DFT-HSE06 run on near-interfacial interstitial C in a stack of nitrided SiO2 on the polar faces of 4H-SiC, 5.9 Å into the 4H-SiC from interface 1, the Si face, (0001), of 4H-SiC against nitrided SiO2, bonded to 1 C + 2 Si at charge +2, bonded to 1 C + 3 Si at charge -2 (remark: one site in one model; its rebonding leaves an atom further out short of a bond; this method missed its lab check) finished: (-1/-2) charge transition level above the a-SiO2 VBM = 5.06 eV, (-1/-2) charge transition level below the CBM of amorphous SiO2 = 2.41 eV
DFT-HSE06 run on V_Al near the interfaces of SiO2 on polar-terminated Al0.25Ga0.75N, 5.8 Å into the Al0.25Ga0.75N from interface 1, the metal face, (0001), of Al0.25Ga0.75N against SiO2, at a site bonded to 4 N (remark: one site in one model; the defect moves or rebonds away from this site; not converged with the cell's size; an unsure charge correction; this method missed its lab check) finished: (+3/0) charge transition level above the a-SiO2 VBM = 2.12 eV, (+3/0) charge transition level below the CBM of amorphous SiO2 = 5.35 eV